First-principles data

[DFT-r2SCAN] AlCGdO in R-3m: Gd 5d orbital occupancy per atom = 1.6, occupied Gd 5d band centre relative to the VBM = -4.34 eV, Gd 4f orbital occupancy per atom = 7.1, occupied Gd 4f band centre relative to the VBM = -4.44 eV, Al 3p orbital occupancy per atom = 1.3, occupied Al 3p band centre relative to the VBM = -5.12 eV
[DFT-r2SCAN] LaLuO2 in R-3m: Lu 4f orbital occupancy per atom = 14, occupied Lu 4f band centre relative to E_F = -5.79 eV, O 2p orbital occupancy per atom = 4.8, occupied O 2p band centre relative to E_F = -6.32 eV
[DFT-r2SCAN] CuNiIO6 in P42nm: O 2p orbital occupancy per atom = 4.9, occupied O 2p band centre relative to E_F = -3.62 eV
[r2SCAN+rVV10] Br6CsRb3Tl2 in C2/m: Tl 6p orbital occupancy per atom = 0.8, Br 4p orbital occupancy per atom = 5.7, occupied Br 4p band centre relative to the VBM = -1.03 eV
[DFT-r2SCAN] TiV4W2 in P1: Ti 3d orbital occupancy per atom = 2.9, occupied Ti 3d band centre relative to E_F = -1.44 eV, V 3d orbital occupancy per atom = 3.9, occupied V 3d band centre relative to E_F = -1.48 eV, W 5d orbital occupancy per atom = 5.1, occupied W 5d band centre relative to E_F = -2.16 eV
[DFT-r2SCAN] Pd4Cu3Au in Pmma: Pd 4d orbital occupancy per atom = 9.5, occupied Pd 4d band centre relative to E_F = -2.40 eV, Cu 3d orbital occupancy per atom = 9.8, occupied Cu 3d band centre relative to E_F = -2.00 eV, Au 5d orbital occupancy per atom = 9.7, occupied Au 5d band centre relative to E_F = -4.36 eV
[DFT-r2SCAN] Ca3Ni6Zn2 in Im-3m: Ni 3d orbital occupancy per atom = 9.0, occupied Ni 3d band centre relative to E_F = -1.34 eV, Zn 3d orbital occupancy per atom = 10, occupied Zn 3d band centre relative to E_F = -7.06 eV
[DFT-r2SCAN] HfIn5Zr6 in P2/m: Hf 5d orbital occupancy per atom = 3.0, occupied Hf 5d band centre relative to E_F = -1.34 eV, Zr 4d orbital occupancy per atom = 3.1, occupied Zr 4d band centre relative to E_F = -1.46 eV, In 5s orbital occupancy per atom = 1.1, occupied In 5s band centre relative to E_F = -6.06 eV
[DFT-r2SCAN] Rh2ScZr6 in C2/m: Sc 3d orbital occupancy per atom = 1.7, occupied Sc 3d band centre relative to E_F = -1.70 eV, Zr 4d orbital occupancy per atom = 3.1, occupied Zr 4d band centre relative to E_F = -1.74 eV, Rh 4d orbital occupancy per atom = 8.3, occupied Rh 4d band centre relative to E_F = -3.10 eV
[DFT-r2SCAN] Ta4FePt in P4/mcc: Ta 5d orbital occupancy per atom = 4.0, occupied Ta 5d band centre relative to E_F = -2.16 eV, Fe 3d orbital occupancy per atom = 6.8, occupied Fe 3d band centre relative to E_F = -2.42 eV, Pt 5d orbital occupancy per atom = 8.7, occupied Pt 5d band centre relative to E_F = -4.82 eV
[DFT-r2SCAN] Ag2Mg8Ni in C2/m: Ni 3d orbital occupancy per atom = 9.2, occupied Ni 3d band centre relative to E_F = -1.49 eV, Ag 4d orbital occupancy per atom = 9.9, occupied Ag 4d band centre relative to E_F = -5.46 eV
[DFT-r2SCAN] AlCaNaO7Si2 in P2_1: Al 3p orbital occupancy per atom = 0.7, occupied Al 3p band centre relative to the VBM = -3.72 eV, Si 3p orbital occupancy per atom = 0.9, occupied Si 3p band centre relative to the VBM = -3.98 eV, O 2p orbital occupancy per atom = 5.2, occupied O 2p band centre relative to the VBM = -2.39 eV
[DFT-r2SCAN] AuPt4Sn3Sr2 in P-4m2: Pt 5d orbital occupancy per atom = 9.2, occupied Pt 5d band centre relative to E_F = -3.23 eV, Au 5d orbital occupancy per atom = 9.7, occupied Au 5d band centre relative to E_F = -4.30 eV, Sn 5s orbital occupancy per atom = 1.5, occupied Sn 5s band centre relative to E_F = -7.83 eV
[DFT-r2SCAN] UAu2In in Fm-3m: U 6d orbital occupancy per atom = 2.8, occupied U 6d band centre relative to E_F = -3.19 eV, U 5f orbital occupancy per atom = 3.0, occupied U 5f band centre relative to E_F = -0.62 eV, Au 5d orbital occupancy per atom = 9.5, occupied Au 5d band centre relative to E_F = -4.87 eV
[DFT-r2SCAN] H3PdYb in Pm-3m: Yb 5d orbital occupancy per atom = 1.7, occupied Yb 5d band centre relative to E_F = -4.97 eV, Yb 4f orbital occupancy per atom = 13.8, occupied Yb 4f band centre relative to E_F = -0.28 eV, Pd 4d orbital occupancy per atom = 9.3, occupied Pd 4d band centre relative to E_F = -4.37 eV
[DFT-r2SCAN] BaGeO9Si3 in P-6c2: Ba 5p orbital occupancy per atom = 5.9, occupied Ba 5p band centre relative to the VBM = -10.42 eV, Ge 4s orbital occupancy per atom = 0.6, occupied Ge 4s band centre relative to the VBM = -8.43 eV, Ge 4p orbital occupancy per atom = 1.0, occupied Ge 4p band centre relative to the VBM = -5.25 eV